1. dissociative electron ionisation of isolated VH4 to VH3⁺ + H + 2e⁻ (cation rearranged): r2SCAN-D4//ωB97X-D3(BJ) (remark: not checked against measurements) thermochemical onset at 0 K 8.87 eV
2. the gas-phase ion-pair formation e⁻ + OsF → Os⁺ + F⁻ + e⁻: B2GP-PLYP-D3(BJ)//ωB97X-D3(BJ) (remark: not checked against measurements; includes a large, rough spin-orbit shift) thermochemical onset at 0 K 9.37 eV
3. gas-phase dissociative electron attachment e⁻ + Al(C5Me5)Me2 → AlMe2⁻ + C5Me5: PBE0-D3(BJ)//ωB97X-D3(BJ) (remark: not checked against measurements) thermochemical onset at 0 K 2.36 eV
4. gas-phase ion-pair formation e⁻ + TiH(NHMe)3 → TiH(NHMe)2⁻ + NHMe⁺ (rearranged) + e⁻: r2SCAN-D4//ωB97X-D3(BJ) (remark: not checked against measurements) thermochemical onset at 0 K 9.64 eV
5. gas-phase dissociative ionization e⁻ + GaMe3(SMe2) → GaMe3 + Me2S⁺ + 2 e⁻: B2GP-PLYP-D3(BJ)//ωB97X-D3(BJ) (remark: not checked against measurements) thermochemical onset at 0 K 9.13 eV
6. electron-induced heterolytic cleavage InF(NH2)2 → In(NH2)2⁺ + F⁻ in the gas phase: B2GP-PLYP-D3(BJ)//ωB97X-D3(BJ) (remark: not checked against measurements) thermochemical onset at 0 K 8.16 eV
7. the gas-phase dissociative ionization e⁻ + iBu → iPr + CH2⁺ + 2 e⁻, parent molecule: isobutyl radical: PBE0-D3(BJ)//ωB97X-D3(BJ) (remark: not checked against measurements) thermochemical onset at 0 K 14.49 eV
8. appearance of La⁺ from gas-phase LaS under electron impact (co-products: S + 2 e⁻): B2GP-PLYP-D3(BJ)//ωB97X-D3(BJ) (remark: not checked against measurements; an atom's spin-orbit lowering may be too small) thermochemical onset at 0 K 11.48 eV